Calculated properties

CoNiZn2 (Cmmm) by r2SCAN => ε′(633 nm) -5.9, imaginary part of the relative permittivity at 633 nm 21
hexagonal Mg3Ni2PtIn3 (P-62m) by r2SCAN => ε′(633 nm) -2.1, imaginary part of the relative permittivity at 633 nm 20
MgHfCoPt (F-43m) by r2SCAN => ε′(633 nm) 5.1, imaginary part of the relative permittivity at 633 nm 18
orthorhombic ZrRhPtAu (Pmmm) by r2SCAN => ε′(633 nm) 26, imaginary part of the relative permittivity at 633 nm 41
tetragonal ZrTi2Al4 (I4/mmm) by r2SCAN => ε′(633 nm) 2.9, imaginary part of the relative permittivity at 633 nm 20
tetragonal SrEuMnO4 (I4mm) by r2SCAN+U => ε′(633 nm) 2.8, imaginary part of the relative permittivity at 633 nm 1.2
orthorhombic HfMoGe (Pnma) by r2SCAN => ε′(633 nm) 9.1, imaginary part of the relative permittivity at 633 nm 22
tetragonal Hf4RhGa (I422) by r2SCAN => ε′(633 nm) -8.5, imaginary part of the relative permittivity at 633 nm 17